First-principles data

Calculations on KLuZr2O6 (Pmm2, No. 25) with DFT (PBE) yield an enthalpy of formation of -3.12 eV per atom.

With SevenNet-0 (machine-learned potential), we obtain for CuPbAl2S5 (P3m1, No. 156) (remark: doubtful: it includes the strain energy of another functional's geometry) an enthalpy of formation of -0.61 eV per atom.

Calculations on ScAgO3 (Pm-3m, No. 221) with MACE-MPA-0 (machine-learned potential) yield an enthalpy of formation of -0.86 eV per atom.

With DFT (PBEsol), we obtain for Y2AlBN4 (Pm, No. 6) an enthalpy of formation of -1.26 eV per atom.

Calculations on NaLi2F3 (I4/mmm, No. 139) with PET-MAD-S 1.6 (machine-learned potential) yield an enthalpy of formation of -3.05 eV per atom.

With RPBE, we obtain for beta-molybdenum digermanide an enthalpy of formation of -0.12 eV per atom.

With DFT (LDA), we obtain for CrTiMoN3 (P3m1, No. 156) (remark: doubtful: it includes the strain energy of another functional's geometry) an enthalpy of formation of -1.38 eV per atom.

Calculations on Y2Bi2SbCl (P3m1) with PET-OMat-S (machine-learned potential) (remark: doubtful: it includes the strain energy of another functional's geometry) yield an enthalpy of formation of -0.58 eV per atom.

With MS2, we obtain for Ba4PbO5 (I4/mmm, No. 139) (remark: doubtful: it includes the strain energy of another functional's geometry) an enthalpy of formation of -2.30 eV per atom.

With SevenNet-l3i5 (machine-learned potential), we obtain for Heusler Ni2CuSn an enthalpy of formation of -0.16 eV per atom.

With SevenNet-l3i5 (machine-learned potential), we obtain for W3CrB8 (P3m1) an enthalpy of formation of -0.37 eV per atom.

Calculations on Cr2Mn2O7 (Fdd2, No. 43) with PBE+U yield an enthalpy of formation of -1.91 eV per atom.